Computed values

Calculations on BaSrAu<sub>2</sub>Sn in C2 with LDA (remark: doubtful: it includes the strain energy of another functional's geometry) yield an energy relative to the composition-weighted average of Ba<sub>2</sub>Au<sub>2</sub>Sn and Sr<sub>2</sub>Au<sub>2</sub>Sn in their Immm forms of 9.670 meV per atom.